an isolated pair of neutral Rb and Y atoms, lowest electronic state found by scalar-relativistic r2SCAN -> splitting between the two lowest-energy electron configurations found (R = 1.1 Å) 0.07 eV, splitting between the two lowest-energy electron configurations found (R = 1.2 Å) 0.35 eV, splitting between the two lowest-energy electron configurations found (R = 1.3 Å) 0.64 eV, splitting between the two lowest-energy electron configurations found (R = 1.4 Å) 0.43 eV, splitting between the two lowest-energy electron configurations found (R = 1.5 Å) 0.16 eV, splitting between the two lowest-energy electron configurations found (R = 1.6 Å) 0.02 eV
two-atom system of uncharged S and Fe in free space, lowest of the calculated electronic states by scalar-relativistic r2SCAN -> splitting between the two lowest-energy electron configurations found (R = 1.3 Å) 0.11 eV, splitting between the two lowest-energy electron configurations found (R = 1.4 Å) 0.01 eV, splitting between the two lowest-energy electron configurations found (R = 1.5 Å) 0.04 eV, splitting between the two lowest-energy electron configurations found (R = 1.6 Å) 0.06 eV, splitting between the two lowest-energy electron configurations found (R = 1.8 Å) 0.04 eV
two-atom system of uncharged Tc and Au in free space, lowest of the calculated electronic states by scalar-relativistic r2SCAN -> splitting between the two lowest-energy electron configurations found (R = 0.4 Å) 0.64 eV, splitting between the two lowest-energy electron configurations found (R = 0.45 Å) 0.92 eV, splitting between the two lowest-energy electron configurations found (R = 0.5 Å) 0.22 eV, splitting between the two lowest-energy electron configurations found (R = 0.6 Å) 0.16 eV, splitting between the two lowest-energy electron configurations found (R = 0.7 Å) 0.25 eV, splitting between the two lowest-energy electron configurations found (R = 0.8 Å) 0.02 eV
two-atom system of uncharged Mg and Cd in free space, lowest of the calculated electronic states by scalar-relativistic r2SCAN -> splitting between the two lowest-energy electron configurations found (R = 0.35 Å) 0.48 eV, splitting between the two lowest-energy electron configurations found (R = 0.4 Å) 0.66 eV, splitting between the two lowest-energy electron configurations found (R = 0.45 Å) 0.30 eV, splitting between the two lowest-energy electron configurations found (R = 0.7 Å) 0.47 eV, splitting between the two lowest-energy electron configurations found (R = 0.8 Å) 0.41 eV, splitting between the two lowest-energy electron configurations found (R = 1 Å) 0.56 eV
two-atom system of uncharged Br and Pb in free space, lowest of the calculated electronic states by scalar-relativistic r2SCAN -> splitting between the two lowest-energy electron configurations found (R = 0.35 Å) 0.54 eV, splitting between the two lowest-energy electron configurations found (R = 0.4 Å) 0.40 eV, splitting between the two lowest-energy electron configurations found (R = 0.45 Å) 0.28 eV, splitting between the two lowest-energy electron configurations found (R = 0.5 Å) 0.04 eV, splitting between the two lowest-energy electron configurations found (R = 0.6 Å) 0.18 eV, splitting between the two lowest-energy electron configurations found (R = 0.7 Å) 0.24 eV
an isolated pair of neutral Cr and Zr atoms, lowest electronic state found by scalar-relativistic r2SCAN -> splitting between the two lowest-energy electron configurations found (R = 1.4 Å) 0.20 eV, splitting between the two lowest-energy electron configurations found (R = 1.5 Å) 0.34 eV, splitting between the two lowest-energy electron configurations found (R = 1.6 Å) 0.76 eV, splitting between the two lowest-energy electron configurations found (R = 1.8 Å) 0.07 eV, splitting between the two lowest-energy electron configurations found (R = 2 Å) 0.12 eV
an isolated pair of neutral S and Ni atoms, lowest electronic state found by scalar-relativistic r2SCAN -> splitting between the two lowest-energy electron configurations found (R = 1.8 Å) 0.65 eV
two-atom system of uncharged Zr and Tl in free space, lowest of the calculated electronic states by scalar-relativistic r2SCAN -> splitting between the two lowest-energy electron configurations found (R = 0.4 Å) 0.39 eV, splitting between the two lowest-energy electron configurations found (R = 0.45 Å) 0.84 eV, splitting between the two lowest-energy electron configurations found (R = 0.5 Å) 0.28 eV, splitting between the two lowest-energy electron configurations found (R = 0.6 Å) 0.10 eV, splitting between the two lowest-energy electron configurations found (R = 0.7 Å) 0.45 eV, splitting between the two lowest-energy electron configurations found (R = 0.8 Å) 0.08 eV
two-atom system of uncharged Cs and Hf in free space, lowest of the calculated electronic states by scalar-relativistic r2SCAN -> splitting between the two lowest-energy electron configurations found (R = 2.2 Å) 0.44 eV, splitting between the two lowest-energy electron configurations found (R = 2.4 Å) 0.29 eV, splitting between the two lowest-energy electron configurations found (R = 2.6 Å) 0.23 eV, splitting between the two lowest-energy electron configurations found (R = 2.8 Å) 0.23 eV, splitting between the two lowest-energy electron configurations found (R = 3 Å) 0.25 eV
two-atom system of uncharged Sr and Au in free space, lowest of the calculated electronic states by scalar-relativistic r2SCAN -> splitting between the two lowest-energy electron configurations found (R = 1.4 Å) 0.35 eV, splitting between the two lowest-energy electron configurations found (R = 1.5 Å) 0.15 eV, splitting between the two lowest-energy electron configurations found (R = 1.6 Å) 0.06 eV, splitting between the two lowest-energy electron configurations found (R = 1.8 Å) 0.46 eV, splitting between the two lowest-energy electron configurations found (R = 2 Å) 0.81 eV
two-atom system of uncharged Zn and Br in free space, lowest of the calculated electronic states by scalar-relativistic r2SCAN -> splitting between the two lowest-energy electron configurations found (R = 0.25 Å) 0.37 eV, splitting between the two lowest-energy electron configurations found (R = 0.4 Å) 0.72 eV, splitting between the two lowest-energy electron configurations found (R = 0.45 Å) 0.93 eV, splitting between the two lowest-energy electron configurations found (R = 0.5 Å) 0.16 eV, splitting between the two lowest-energy electron configurations found (R = 0.6 Å) 0.27 eV
two-atom system of uncharged In and Te in free space, lowest of the calculated electronic states by scalar-relativistic r2SCAN -> splitting between the two lowest-energy electron configurations found (R = 0.5 Å) 0.68 eV, splitting between the two lowest-energy electron configurations found (R = 0.6 Å) 0.80 eV, splitting between the two lowest-energy electron configurations found (R = 0.7 Å) 0.16 eV, splitting between the two lowest-energy electron configurations found (R = 0.8 Å) 0.11 eV, splitting between the two lowest-energy electron configurations found (R = 0.9 Å) 0.93 eV, splitting between the two lowest-energy electron configurations found (R = 2.4 Å) 0.76 eV
two-atom system of uncharged Sn and W in free space, lowest of the calculated electronic states by scalar-relativistic r2SCAN -> splitting between the two lowest-energy electron configurations found (R = 0.4 Å) 0.25 eV, splitting between the two lowest-energy electron configurations found (R = 0.45 Å) 0.70 eV, splitting between the two lowest-energy electron configurations found (R = 0.6 Å) 0.78 eV, splitting between the two lowest-energy electron configurations found (R = 0.7 Å) 0.98 eV, splitting between the two lowest-energy electron configurations found (R = 0.8 Å) 0.95 eV, splitting between the two lowest-energy electron configurations found (R = 0.9 Å) 0.80 eV
two-atom system of uncharged N and V in free space, lowest of the calculated electronic states by scalar-relativistic r2SCAN -> splitting between the two lowest-energy electron configurations found (R = 0.4 Å) 0.80 eV, splitting between the two lowest-energy electron configurations found (R = 0.45 Å) 0.15 eV, splitting between the two lowest-energy electron configurations found (R = 0.5 Å) 0.77 eV, splitting between the two lowest-energy electron configurations found (R = 0.6 Å) 0.31 eV, splitting between the two lowest-energy electron configurations found (R = 0.7 Å) 0.79 eV, splitting between the two lowest-energy electron configurations found (R = 0.8 Å) 0.02 eV
two-atom system of uncharged Si and Ge in free space, lowest of the calculated electronic states by scalar-relativistic r2SCAN -> splitting between the two lowest-energy electron configurations found (R = 0.25 Å) 0.09 eV, splitting between the two lowest-energy electron configurations found (R = 0.3 Å) 0.18 eV, splitting between the two lowest-energy electron configurations found (R = 0.35 Å) 0.18 eV, splitting between the two lowest-energy electron configurations found (R = 0.4 Å) 0.47 eV, splitting between the two lowest-energy electron configurations found (R = 0.45 Å) 0.99 eV, splitting between the two lowest-energy electron configurations found (R = 1.6 Å) 0.75 eV
two-atom system of uncharged Se and Hg in free space, lowest of the calculated electronic states by scalar-relativistic r2SCAN -> splitting between the two lowest-energy electron configurations found (R = 0.35 Å) 0.30 eV, splitting between the two lowest-energy electron configurations found (R = 0.4 Å) 0.41 eV, splitting between the two lowest-energy electron configurations found (R = 0.45 Å) 0.42 eV, splitting between the two lowest-energy electron configurations found (R = 0.5 Å) 0.52 eV, splitting between the two lowest-energy electron configurations found (R = 0.6 Å) 0.79 eV, splitting between the two lowest-energy electron configurations found (R = 0.7 Å) 0.18 eV